Computed values

Hf2TcIr [No. 225] | r2SCAN | CIELAB lightness 78 | CIE a* -1 | yellowness (b*) 5 | colour coordinate C* (CIELAB) 5
Sr2Pd4In3 [No. 64] | r2SCAN | free-carrier plasma frequency 3.61 eV | rms Fermi velocity ⟨v_F²⟩^(1/2) 4.89 ×10⁵ m/s | bulk resistivity × electron mean free path 20.2 ×10⁻¹⁶ Ω m² | ω_p,min 3.40 eV | ħω_p (max) 3.95 eV | product of resistivity and electron mean free path along the most favourable axis 17.2 ×10⁻¹⁶ Ω m²
RbRaUO4 [No. 107] | r2SCAN+U | electron DOS mass m_de 5.0 m_e | effective density of states in the conduction band at 300 K 2.8e+20 cm⁻³ | energy difference from the first conduction band to the next with the same spin 0.00 eV | hole density-of-states effective mass 32 m_e | effective density of states for holes at T = 300 K 4.5e+21 cm⁻³ | energy offset ΔE to the next same-spin valence band 1.07 eV
CuGa2Te4 [No. 111] | r2SCAN+rVV10 | resistivity–mean free path product along the worst axis 38.1 ×10⁻¹⁶ Ω m²
ordered Hf0.5Zr0.5Pd3 [No. 194] | r2SCAN | average QTAIM atomic volume of Hf 12.6 Å3 | average QTAIM atomic volume of Zr 12.4 Å3 | average QTAIM atomic volume of Pd 17.0 Å3
Ca3IrC4 [No. 12] | r2SCAN | CIELAB lightness 62 | CIE a* 4 | yellowness (b*) -5 | colour coordinate C* (CIELAB) 6
Li4Pt3O8 [No. 166] | r2SCAN shifted to the HSE06 gap | photon energy hν at the 1 per micron onset of direct absorption 3.54 eV | calculated absorption threshold measured from the band-gap energy 0.38 eV | photon energy hν at the 10 per micron onset of direct absorption 4.44 eV | α_direct at λ = 589 nm 0.00 per μm | ideal solar conversion efficiency of a 0.5 micron thick PV cell without phonon-assisted absorption 1.4 %
CuMg4Al9Si9O36 [P2] | r2SCAN | first-neighbor distance r(Si–O) 1.57 Å | first-neighbor distance r(Al–O) 1.72 Å | first-neighbor distance r(Mg–O) 1.99 Å | first-neighbor distance r(Cu–O) 2.13 Å
Cs3PO4 [No. 62] | r2SCAN | B/G 2.39 | longitudinal elastic wave velocity (v_l) 3.26 km/s | transverse speed of sound 1.69 km/s | average sound velocity 1.89 km/s | Debye temperature (Θ_D) 200 K | minimum lattice contribution to the thermal conductivity 0.47 W/m-K
CaInVCl6 [No. 149] | r2SCAN+U+rVV10 | m_n* parallel to the (001) plane 36 m_e | effective mass of electrons along the crystallographic c axis 8.8 m_e
SrCaVF6 [No. 163] | r2SCAN+U | principal EFG component V_zz at the Sr site -0.26 ×10²¹ V/m² | asymmetry parameter of the electric field gradient at Sr 0.00 | Sr quadrupolar coupling magnitude 1.90 MHz | highest-frequency Sr NQR line 0.317 MHz | principal EFG component V_zz at the Ca site 2.22 ×10²¹ V/m² | asymmetry parameter of the electric field gradient at Ca 0.00
LaPt3Ga6 [No. 11] | r2SCAN | mean atomic volume 18.2 Å³ per atom